Calculated properties

Calculations on GaAuS3 (C2/c) with PBE yield a formation energy of -0.19 eV atom⁻¹.